Calculated properties

[PBEsol + dilute-defect thermodynamics] Hf1 Si1 [Pnma], single additional Hf atom, on a Si site, having kicked out the Si atom (remark: not checked against measurements): effective formation energy at low temperature (stoichiometric crystal) = 7.86 eV
[r2SCAN + dilute-defect thermodynamics] RuAl [Pm-3m], added Al atom, having taken the site of one Ru, which it pushed off (remark: not checked against measurements; may not be converged with the cell's size; may depend on the cell's size): effective formation energy at low temperature (stoichiometric crystal) = 5.36 eV
[RPBE + dilute-defect thermodynamics] Al3 Hf1 [I4/mmm], single additional Hf atom, on the Al sublattice, displacing the host Al, D0_22 type (remark: not checked against measurements; may not be converged with the cell's size): effective formation energy at low temperature (stoichiometric crystal) = 2.00 eV